* Mg2CuAs2O8 (P-1): DFT (PBEsol) (remark: doubtful: the result may have an error that comes from the set-up or the analysis) conduction-band effective mass 6.11 m0
* monoclinic CH₇P₇S₄ (Pc, no. 7): DFT-LDA conduction-band effective mass 2.12 m0
* rhombohedral BeBr₆GeKNa (R3, no. 146), lattice parameters set to KNaBeGeCl₆ values: HSE06 hybrid DFT conduction-band effective mass 0.97 m0
* orthorhombic Al₅As₄P (Imm2, no. 44): DFT (PBEsol) (remark: doubtful) conduction-band effective mass 0.31 m0
* tetragonal CdHgSe₈Si₂Tl₄ (P-42m, no. 111): r2SCAN meta-GGA conduction-band effective mass 0.44 m0
* GeNiTi half-Heusler, +2.4% [111] uniaxial strain, lateral dimensions fixed: r2SCAN meta-GGA conduction-band effective mass 0.96 m0
* monoclinic AgCuO₃Sb (Pc, no. 7), lattice parameters set to CuAgBiO₃ values: BEEF-vdW conduction-band effective mass 1.97 m0
* SiTe2 (P21/c): r2SCAN meta-GGA conduction-band effective mass 0.77 m0
* monoclinic BiHf₂NaO₆ (C2/m, no. 12): DFT (PBEsol) conduction-band effective mass 1.54 m0
* triclinic C₁₈H₄Cl₄As₄S₄ (P-1, no. 2), -3% uniaxial deformation along [001]: r²SCAN+D4 conduction-band effective mass 2.12 m0
* orthorhombic Br (Pbcm, no. 57): HSE06+D3(BJ) (remark: doubtful) conduction-band effective mass 1.39 m0
* Sr3Ta2O8 (R-3m), +2% uniaxial strain along [1-100]: DFT (PBEsol) (remark: doubtful: the cells may differ in a second way, such as a distortion that only some of them made, so their differences needn't come from the stated change) conduction-band effective mass 0.43 m0